| compound | system | functional | remark | result |
|---|---|---|---|---|
| wurtzite aluminum nitride | Zr_Al-Ti_Al complex, charge -1, spin 1/2, about Cs symmetry, nucleus: Al with 4 N at 1.80 to 1.91 Å, 3.19 Å from the atom with the most spin, mean of 2 alike | r2SCAN on HSE06 geometries | the ground state is unsure; the isotropic part lacks core polarization | isotropic ²⁷Al HFCC 24.2 MHz; b(²⁷Al) = (A_∥ − A_iso)/2 1.53 MHz |
| amorphous InGaZnO4 with 6.9 OH/nm² | band of the bend of OH bonded to In and Zn (the lower in wavenumber of 2 such; one mode per cell) at the reacting site before the step O-H* + O-SiH2(NEt2)* → (O)2SiH2* + HNEt2 (earlier: SiH2(NEt2)2 binds at O-H and loses NEt2 as HNEt2), slab model with a cell area of 1.2 nm² | rev-vdW-DF2 | not checked against measurements; one small patch, and a learned potential made the glass; less sure, as it couples to atoms that were held | I_IR per cell (E ⊥ surface) 11 km/mol |